First-principles data

LiMg3Ge8 (R-3m) | r²SCAN (remark: without LO-TO splitting) | ω_max(Γ) 342 cm⁻¹
K2CdSnS4 (I-4) | PET-OMat-S+D3(BJ) (machine-learned potential) (remark: without LO-TO splitting) | ω_max(Γ) 346 cm⁻¹
TiPtO4 (I41md) | SevenNet-l3i5 (machine-learned potential) (remark: without LO-TO splitting) | ω_max(Γ) 757 cm⁻¹
LaAlPAs (R3m) | rev-vdW-DF2 (remark: without LO-TO splitting) | ω_max(Γ) 410 cm⁻¹
rock-salt lead selenide (Fm-3m), +1.2% biaxial strain in the (110) plane | r²SCAN (remark: without LO-TO splitting) | ω_max(Γ) 32 cm⁻¹ [experimental value: unstrained PbSe (Fm-3m): zone-centre TO phonon = 5.4 meV (far-infrared reflection)]
NbZnI4 (C2/m) | HSE06+D3(BJ) (remark: without LO-TO splitting) | ω_max(Γ) 232 cm⁻¹
BaCdO2 (P3121) | r²SCAN (remark: without LO-TO splitting) | ω_max(Γ) 551 cm⁻¹
Ni5CuAl4 (P4/mmm) | PBEsol (remark: without LO-TO splitting) | ω_max(Γ) 369 cm⁻¹
CaSiO2S (P4mm) | PBEsol (remark: without LO-TO splitting) | ω_max(Γ) 616 cm⁻¹
Sr2STe (P4/mmm) | r²SCAN (remark: without LO-TO splitting) | ω_max(Γ) 170 cm⁻¹
LiBa4CuC2O10 (I-42m) | PET-OMAD-S+D3(BJ) (machine-learned potential) (remark: without LO-TO splitting) | ω_max(Γ) 1432 cm⁻¹
MoPt3 (I4/mmm) | MACE-MPA-0 (machine-learned potential) (remark: without LO-TO splitting) | ω_max(Γ) 149 cm⁻¹